Simulation summary

According to LAK on r²SCAN geometries, an In atom (bonded to 5 O; to 6 O without the defect; 2.63 Å from the defect) at an O vacancy (charge 0; the missing O was bonded to 3 In and 1 Ga; nearest metals Ga at 1.6 Å, In at 2.1 Å, In at 2.6 Å, In at 2.6 Å and Ga at 3.6 Å) in a-In-Ga-O (cation ratio In:Ga = 1:1) (remark: such values missed their lab check, which had only other elements; a learned potential made the glass) has a quadrupole coupling constant C_Q of ¹¹⁵In of -466 MHz.
At the HSE06 on r²SCAN geometries level, an In atom (bonded to 6 O; 3.16 Å from the defect) at an O vacancy (charge 0; the missing O was bonded to 1 Ga and 3 Zn; nearest metals Zn at 1.6 Å, Ga at 1.7 Å, Zn at 2.3 Å, Zn at 2.5 Å and In at 3.2 Å) in amorphous In-Ga-Zn-O (In:Ga:Zn = 3:2:1) (remark: such values missed their lab check, which had only other elements; a learned potential made the glass) shows a quadrupole coupling constant C_Q of ¹¹⁵In of 206 MHz.